Simulation summary

Within VASP (PBE), germanium in the (001) face of silicon at +3.5 percent strain with the chlorine chemical potential set to Δμ = −0.3 eV is found to have an excess surface free energy per unit area of 0.623 J/m^2, a chemical potential for surface clearing of -0.905 eV, an average of the surface stress of 0.132 N/m, a distance to the nearest phase boundary of 0.57 eV and a segregation energy E<sub>seg</sub> of -0.0518 eV.